Calculated properties

rhombohedral HgBa2O3 (space group R-3m) by HSE06 → theoretical band gap 3.48 eV
alpha-Rb2CO3 (space group P63/mmc) by HSE06 → theoretical least direct gap 5.02 eV
tetragonal Sn3Ca2Te5 (space group I4/mmm) by r²SCAN+rVV10 → magnetic moment 0.00 μB per atom
TiPN3 (space group Cc) by r²SCAN → magnetic moment 0.00 μB per atom